Computed values

According to LDA, cobalt metastannate (CoSnO3) (space group R-3, No. 148) (uniaxial strain ∥ [0001]: -1%) has a calculated band gap of 0.0 eV. According to HSE06, SnDy4SiS2 (space group I-4m2, No. 119) has a calculated band gap of 0.0 eV.